Simulation summary

With r²SCAN+rVV10, we obtain for the ligand transfer F* + TiCl4 → Cl* + TiFCl3, which hands Cl to a top La atom (originally bonded to 9 F; already with 1 Cl in place of as many F) on LaF₃(0001) surface (surface unit cell of 1.33 nm²) (remark: other bonds change too) a length of the new Cl-La bond in the product of 3.10 Å.